First-principles data

formula, symmetry, method, result, experiment
Cd₂Hg₂ZnSe₅, No. 44, Stillinger-Weber (force field), Hill shear modulus 24.81 GPa; polycrystalline Young's modulus (Hill) 64.70 GPa; Voigt-Reuss-Hill Poisson ratio ν_VRH 0.304; longitudinal wave speed cL in a polycrystal 3.617 km s⁻¹; polycrystalline shear wave velocity 1.920 km s⁻¹; elastic Debye temperature θD 213.5 K, -
ZnTe, F-43m, SevenNet-l3i5 (machine-learned potential), Hill shear modulus 19.30 GPa; polycrystalline Young's modulus (Hill) 50.71 GPa; elastic stiffness coefficient c11 59.89 GPa; elastic stiffness coefficient c12 38.23 GPa; elastic stiffness coefficient c44 28.40 GPa, "shear modulus = 23 GPa (polycrystal, 298 K), Young's modulus = 61.1 GPa, C11 = 71.3 GPa (cubic), C12 = 40.7 GPa (cubic), C44 = 31.2 GPa (300 K)"
NbMo3N4, C2/m, PET-OMAD-S (machine-learned potential), Hill shear modulus 205.3 GPa; polycrystalline Young's modulus (Hill) 509.3 GPa, -
HfMoNb₂N₄, No. 25, PET-MAD-S 1.6 (machine-learned potential), Hill shear modulus 182.5 GPa; polycrystalline Young's modulus (Hill) 439.1 GPa; Voigt-Reuss-Hill Poisson ratio ν_VRH 0.203; longitudinal wave speed cL in a polycrystal 6.985 km s⁻¹; polycrystalline shear wave velocity 4.265 km s⁻¹; elastic Debye temperature θD 636.7 K, -